Calculated properties

V5Au (space group Cmmm, no. 65)
functional: PBEsol
bulk modulus: 203 GPa

HfPd6In (space group P4/mmm, no. 123)
functional: PBEsol
bulk modulus: 185 GPa

Al2InGaPSb3 (space group Amm2, no. 38)
functional: PBEsol
bulk modulus: 53 GPa

PtPdCoNi3 (space group R3m, no. 160)
functional: PET-OMat-S (machine-learned potential)
bulk modulus: 181 GPa

VWRhAu (space group Pmmm, no. 47)
functional: PBEsol
bulk modulus: 266 GPa

PtPdCuSn (space group I-4m2, no. 119)
functional: PBEsol
bulk modulus: 185 GPa

MoNiCu (space group P-6m2, no. 187)
functional: PBEsol
bulk modulus: 240 GPa

Mg2HfTiO6 (space group R3, no. 146)
functional: HISS
bulk modulus: 193 GPa

Hf2NbIrO8 (space group Cmm2, no. 35)
functional: PBEsol
bulk modulus: 237 GPa

Nb2VS3 (space group R32, no. 155)
functional: PET-OMAD-S (machine-learned potential)
bulk modulus: 171 GPa

WRuIrRh (space group Pmmm, no. 47)
functional: PBEsol
bulk modulus: 351 GPa

Au6CdAg (space group Cmmm, no. 65)
functional: PBEsol
bulk modulus: 154 GPa

TaO2At (space group Cmcm, no. 63)
functional: r2SCAN+D3(BJ)
bulk modulus: 63 GPa

Ba4SbI4Cl (space group Immm, no. 71)
functional: PBEsol
bulk modulus: 20 GPa

NbAg4 (space group I4/m, no. 87)
functional: PBEsol
bulk modulus: 142 GPa

CaNiZn (space group Imma, no. 74)
functional: PBEsol
bulk modulus: 77 GPa

InAlPAs (space group Pmm2)
functional: r²SCAN
bulk modulus: 73 GPa

BaIrNiAu (space group R3m, no. 160)
functional: PBEsol
bulk modulus: 76 GPa

HfTe4 (space group P4/mcc, no. 124)
functional: r²SCAN
bulk modulus: 30 GPa

Cu3PtNi2 (space group P3m1, no. 156)
functional: EAM (force field)
bulk modulus: 147 GPa

InGa5Al2As8 (space group R3m)
functional: PBEsol
bulk modulus: 68 GPa

Cu2CaSiS4 (space group I-42m)
functional: PET-OMAD-S (machine-learned potential)
bulk modulus: 64 GPa

Ag2Ru5 (space group I4/mmm)
functional: MACE-MPA-0 (machine-learned potential)
bulk modulus: 179 GPa

LaCrO4 (space group I41/a)
functional: r²SCAN
bulk modulus: 135 GPa